Calculated properties

otherwise H-covered Si(110), reaction H2S(g) → SH* + H* (dissociative adsorption) at two bonded surface atoms (bare Si and bare Si), 1.25 nm² cell by transition-state theory on HSE06-D3(BJ)//r2SCAN+rVV10 with a ωB97M-V cluster correction (remark: r2SCAN+rVV10 missed its lab check on barriers) => log10 of the rate of crossing the barrier in s⁻¹ (from the gas at 1 Torr, per free site, 800 °C) 4.3, log10 of the rate of crossing the barrier in s⁻¹ (from the gas at 1 Torr, per free site, 1000 °C) 4.0, log10 of the rate constant of crossing the barrier in s⁻¹ (from the adsorbed state, 400 °C) 10.6, log10 of the rate constant of crossing the barrier in s⁻¹ (from the adsorbed state, 600 °C) 11.1, log10 of the rate constant of crossing the barrier in s⁻¹ (from the adsorbed state, 800 °C) 11.4, log10 of the rate constant of crossing the barrier in s⁻¹ (from the adsorbed state, 1000 °C) 11.6
crystalline SiO$_2$ in the α-cristobalite form, (101) face, with 4.9 F atoms/nm², etch step (*O)2SiF2 + H(g) → (*O)SiHF2 + *O• (H• breaking the Si-O back bond, from the Si side; once the site has reacted with 1 HF), surface area of 1.63 nm² per cell by transition-state theory on RPBE//r2SCAN+rVV10 (remark: r2SCAN+rVV10 missed its lab check on barriers; semilocal DFT tends to lower or remove radicals' barriers) => log10 of the rate of crossing the barrier in s⁻¹ (from the gas at 1 Torr, per free site, 25 °C) -30.5, log10 of the rate of crossing the barrier in s⁻¹ (from the gas at 1 Torr, per free site, 250 °C) -15.2, log10 of the rate of crossing the barrier in s⁻¹ (from the gas at 1 Torr, per free site, 600 °C) -7.2